First-principles data

formula	space group	experimental value	functional	result
NiAs-type ScTe	P63/mmc	density 5.65 g/cm³ (hexagonal, 298 K)	r²SCAN	density 5.58 g/cm³; cohesive energy 4.49 eV/atom; states at Fermi level 0.69 per eV per atom
thorium indium hydride Th2InH4	I4/mcm, no. 140	-	r²SCAN	density 9.75 g/cm³; energy above competing phases 2 meV/atom; cohesive energy 3.93 eV/atom; states at Fermi level 0.19 per eV per atom